First-principles data

formula, symmetry, system, method, calculated band-gap energy [eV]
CrMnTe₂, R3m, "(11-20)-oriented surface, film thickness 8.9 Å", LDA, 0.00
HfPtBi, I4mm, -, PBE, 0.00
ordered Hf₀.₅Zr₀.₅S₂, C2/m, "nanosheet, layer count 2", LDA, 0.89
WTiO₄, P2₁/c, "(001)-oriented surface, film thickness 5.0 Å", PBE, 0.39
GeIn₂Te₄, R3m, "nanosheet, layer count 2", r2SCAN+rVV10, 0.00
YAlO₃, R-3c, "(11-20)-oriented surface, film thickness 10.6 Å", PBEsol, 3.92
CaCu₂ZrSn₂, R3m, "(11-20)-oriented surface, film thickness 9.0 Å", PBE, 0.00
TaVO5, P21/m, "(010) surface, 9.3 Å film", HSE06, 2.62
ordered Ge₀.₅Si₀.₅O₂, Pc, "(010)-oriented surface, film thickness 10.2 Å", PBE0@PBE, 6.24
La₂AgCuSb₄, P-4m2, -, PBE, 0.00
Ba₂SnO₄, -, "thin (001)-oriented layer, thickness ≈ 13 Å, Pb substituted for the outermost Ba", TPSS, 2.43
IrCoAl₂, P4/mmm, "(110)-oriented surface, film thickness 6.2 Å", PBE, 0.00